At the DFT (PBEsol) level, a tin-on-germanium substitution (SnGe) in Sc2Ge in P4/nmm (1/8 substitution) shows a density of states within about 0.4 eV of the Fermi energy of 0.928 states/eV per atom.
At the DD-r2SCANH level, InGa2AlAs4 in Pmm2 shows a calculated largest energy gap near the Fermi level of 1.391 eV and a calculated highest occupied to lowest unoccupied eigenvalue gap of 1.391 eV.
According to revTPSS, RbMgBi(100) surface in P4/nmm (film 9.9 angstroms in thickness) has a valence band maximum below the vacuum level of 3.2 eV.
At the MVS level, a (110)-oriented surface of FeN4 (iron tetranitride) in P-1 (film 3.6 angstroms in thickness) shows a density of states within about 0.2 eV of the Fermi energy of 0.166 states/eV per atom, a spin polarization near E_F of -99.94 % and a largest single-site spin moment (m_max) of 2.848 μ_B.
According to DFT-LDA, a platinum-on-lithium substitution (PtLi) in Li4Ca2MgSi2N6 in C2/m (1/12 substitution) has a net magnetic moment of the simulation cell (spin only) of 1 μ_B and a largest single-site spin moment (m_max) of 0.373 μ_B.
At the SevenNet-l3i5 (machine-learned potential) level, the neutral tin vacancy (VSn) in Pb3SnS4 in R-3m (32-atom cell, μ_i = μ_i(pure element)) shows a ΔE_f of 1.0 eV.
According to HSE06 hybrid DFT, TaV2(10-10) surface in P63/mmc (film 8.7 angstroms in thickness) (remark: doubtful: it includes the strain energy of another functional's geometry) has a specific surface energy of 3.0 J/m^2.
According to rVV10, YGaCl4 in C2/m has a unit-cell parameter a of 13.38 Å, a unit-cell parameter b of 4.069 Å, a lattice parameter c of 7.718 Å, a ρ_calc of 2.890 g/cm^3, an average nearest-neighbor distance of 2.691 Å and an average distance from Cl to its 3 nearest neighbors of 2.853 Å.
According to r2SCAN meta-GGA, the (101) surface of ScTe4 in P4/mcc (9.7 Å film) has a calculated bandgap energy of 0.4 eV.
At the HSE06 hybrid DFT level, layered perovskite distrontium ruthenate(001) surface (film 12.7 angstroms in thickness) shows an E_vac − E_F of 3.0 eV.
At the r2SCAN meta-GGA level, SrYAgSe3 in P21/m shows an E_f of -1.8 eV/atom.
According to BEEF-vdW, a tin-on-aluminum substitution (SnAl) in 211 MAX phase Nb2AlC (1/8 substitution) has a density of states within about 0.4 eV of the Fermi energy of 0.378 states/eV per atom.
At the HSE06 hybrid DFT level, Rb substituting for Ba in Ba2SrGa in P4/mmm (1 in 16) shows a density of states within about 0.4 eV of the Fermi energy of 0.791 states/eV per atom.
At the r2SCAN meta-GGA level, Si substituting for In in Y4InSnC2 in P-6m2 (1 in 4) (remark: doubtful) shows a substitution energy E_sub of 0.2 eV.
According to DFT (PBEsol), TiWN2 in P3m1 has an E_f of -0.8 eV/atom.
At the HSE06 hybrid DFT level, the neutral rhodium vacancy (VRh) in Sc3Rh2Ag in P4/mmm (24-atom cell, μ_i = μ_i(pure element)) (remark: doubtful: it includes the strain energy of another functional's geometry) shows a ΔE_f of 3.1 eV.
At the r2SCAN meta-GGA level, VW3CN3(11-20) surface in P3m1 (film 5.7 angstroms in thickness) shows a specific surface energy of 2.7 J/m^2.
At the optB88-vdW level, Ta4MoSSe9 in Cm shows a density of states within about 0.4 eV of the Fermi energy of 0.550 states/eV per atom.
According to r2SCAN meta-GGA, Ag substituting for Ir (next to 1 Au and 6 La) in La6Ir2CoAu in R3 (1 in 6) has a substitution energy E_sub of 1.5 eV.
According to SevenNet-0 (machine-learned potential), neutral cobalt on the iron site (CoFe) (site 1 of 2) in FeCoNiB3 in Pm (48-atom cell, μ_i = μ_i(pure element)) has a ΔE_f of 0.0 eV.
At the r2SCAN meta-GGA level, ordered CdS0.2Se0.8(100) surface in Immm (film 7.9 angstroms in thickness) shows a valence band maximum below the vacuum level of 5.3 eV.
At the HSE06 hybrid DFT level, Cd2Hg2STe3(010) surface in Cm (film 11.2 angstroms in thickness) shows a calculated minimum direct band gap of 1.404 eV.
At the HSE06 hybrid DFT level, SrGaSi(11-20) surface in P-6m2 (film 4.2 angstroms in thickness) shows an E_vac − E_F of 3.5 eV.
According to MEAM (force field), MnFe2CoNi2 in P4mm (remark: without LO-TO splitting) has a top zone-centre optical mode of 262 cm-1.
According to revTPSS, TiSnSi2O8 in Pmmm has an E_f of -2.4 eV/atom.
According to SevenNet-0 (machine-learned potential), neutral interstitial titanium (Ti(i)) in In2TiO5 (indium titanate) in Cmcm (32-atom cell, μ_i = μ_i(pure element)) has a ΔE_f of -1.6 eV.
At the r2SCAN meta-GGA level, Si substituting for Ga (site 1 of 3) in In3Ga3P5As in Pm (1 in 6) (remark: doubtful) shows a substitution energy E_sub of 1.5 eV.
According to r2SCAN+SOC, CaMgPd in Pnma (remark: doubtful: it includes the strain energy of another functional's geometry) has an E_f of -0.6 eV/atom.
At the optPBE-vdW level, Ga2Al10As3P5Sb4 in Cm shows an atomic volume of 25 Å3/atom.
At the DFT-LDA level, V7Mo2 in C2/m shows a calculated bandgap energy of 0.0 eV.
At the HSE06 hybrid DFT level, HfTa2MoC3(11-20) surface in R3m (film 4.7 angstroms in thickness) (remark: doubtful: it includes the strain energy of another functional's geometry) shows a specific surface energy of 3.5 J/m^2.
At the HSE06 hybrid DFT level, Pb substituting for Ti (site 4 of 4) in HfTi4NbN6 in Pm (1 in 8) shows a substitution energy E_sub of 8.5 eV.